Computed values

r²SCAN predicts that Ag₂GeMgSe₄ in Ama2, #40 has an E_f of -0.54 eV per atom.
OFR2 gives intermetallic Ni₂Cu₄Al in R3m, #160 (remark: doubtful: it includes the strain energy of another functional's geometry) an E_f of -0.04 eV per atom.
HSE06+D3(BJ) gives BiTaS₄ (bismuth tantalum sulfide) in C2/m, #12 (remark: doubtful: it includes the strain energy of another functional's geometry) an E_f of -0.75 eV per atom.
PET-OMat-S (machine-learned potential) gives CuFeBi in P4/nmm an E_f of 0.21 eV per atom.
LDA predicts that Fe₆GaGe₂ (iron gallium germanide) in P6̄2m, #189 (remark: doubtful: it includes the strain energy of another functional's geometry) has an E_f of -0.06 eV per atom.
BLYP gives Ge₃Se₅Sn₃Te in P4mm, #99 (remark: doubtful: it includes the strain energy of another functional's geometry) an E_f of -0.29 eV per atom.
r2SCAN+D3(BJ) predicts that In₂SSeTe in Pm, #6 has an E_f of -0.62 eV per atom.
GGA-PBEsol gives Ti₂NbCrC₃ (titanium niobium chromium carbide) in Cm, #8 an E_f of -0.65 eV per atom.
r²SCAN gives intermetallic CoNi₃Ag₄ in R3m, #160 an E_f of 0.30 eV per atom.
HSE predicts that intermetallic Ni₃Ag₂CuSn₂ in Pm, #6 (remark: doubtful: it includes the strain energy of another functional's geometry) has an E_f of 0.01 eV per atom.
PET-OMat-S (machine-learned potential) predicts that intermetallic Ti₄Al in I4/mmm, #139 has an E_f of -0.15 eV per atom.
r²SCAN predicts that intermetallic SrCa₂Cu₉ in R3̄m, #166 (remark: doubtful: it includes the strain energy of another functional's geometry) has an E_f of -0.06 eV per atom.
r²SCAN predicts that NaLiRu2S6 in C2 has an E_f of -0.62 eV per atom.
TM predicts that Al4BAs4Sb in R3m (remark: doubtful: it includes the strain energy of another functional's geometry) has an E_f of -0.06 eV per atom.
rSCAN gives Al₃AsGa₂Sb₄ in Cm, #8 (remark: doubtful: it includes the strain energy of another functional's geometry) an E_f of -0.30 eV per atom.
PET-MAD-S 1.6 (machine-learned potential) gives Mg5S3Se2 in Immm an E_f of -1.60 eV per atom.